DFT results

Compound  Space group  Case  Functional  Hole mass (harmonic mean over directions) [m_e]
ordered GeS0.5Se0.5  P21/m, #11  free-standing 2D crystal, thickness of 3 layers  PBE  0.666